When a surface W atom (bonded to O and 10 W, and to O and Ru of the adsorbate; 1.2 Å below the adsorbate-free surface's top heavy atom) beside reacted RuO4 (split into O2Ru (on W) and 2 × O (on W)) on p(2×1)-O/W(110) (0.5 ML, threefold hollow) (coverage 0.88 per nm²) is calculated with PBEsol ΔSCF on r2SCAN+rVV10 geometries (remark: its lab check passed, but had no case like this; other products may be lower), the W 4f7/2 core-level binding energy relative to EF (calibrated against one experimental peak) is 31.58 eV and the W 4f7/2 CLS relative to the substrate component is 0.19 eV.